DFT results

Formula & Space group & Theory & Result \\
\hline
chalcopyrite GeMgP$_{2}$ & - & r2SCAN with spin-orbit coupling & r2SCAN Rashba fraction of the CBM spin texture 0.00 %; r²SCAN single-axis weight of the spin polarisation at the bottom of the conduction band 50 %; overall weight of one spin axis in the CB-edge spin texture with the r2SCAN meta-GGA 50 %; r2SCAN VBM valley splitting 0.000 meV \\
orthorhombic BiSbSe$_{3}$ & Pnma & r2SCAN with spin-orbit coupling & r2SCAN Rashba fraction of the CBM spin texture 0.00 %; r2SCAN VBM valley splitting 0.000 meV \\
monoclinic GeO$_{32}$Ti$_{12}$W$_{2}$ & C2 & r2SCAN with spin-orbit coupling & r2SCAN Rashba fraction of the CBM spin texture 35 %; r²SCAN single-axis weight of the spin polarisation at the bottom of the conduction band 70 %; overall weight of one spin axis in the CB-edge spin texture with the r2SCAN meta-GGA 69 %; r2SCAN VBM valley splitting 0.000 meV \\
tetragonal AsLiO$_{6}$Te & P4$_{2}$nm & r2SCAN with spin-orbit coupling & r2SCAN Rashba fraction of the CBM spin texture 0.00 %; r2SCAN VBM valley splitting 0.000 meV \\
cubic Ac$_{2}$O$_{7}$Pb$_{2}$ & Fd-3m & r2SCAN with spin-orbit coupling & r2SCAN Rashba fraction of the CBM spin texture 0.00 %; r2SCAN VBM valley splitting 0.000 meV \\
Bi2Sc2In2S9 & P21/m & r2SCAN with spin-orbit coupling & r2SCAN Rashba fraction of the CBM spin texture 0.00 %; r2SCAN VBM valley splitting 0.000 meV \\
tetragonal Au$_{2}$BaO$_{2}$ & I4$_{1}$/amd & r2SCAN with spin-orbit coupling & r2SCAN Rashba fraction of the CBM spin texture 0.00 %; r2SCAN VBM valley splitting 0.000 meV \\
tetragonal Al$_{2}$Be$_{2}$CsSbTe$_{4}$ & P-42$_{1}$m & r2SCAN with spin-orbit coupling & r2SCAN Rashba fraction of the CBM spin texture 0.00 %; r²SCAN single-axis weight of the spin polarisation at the bottom of the conduction band 50 %; overall weight of one spin axis in the CB-edge spin texture with the r2SCAN meta-GGA 50 %; r2SCAN VBM valley splitting 0.000 meV \\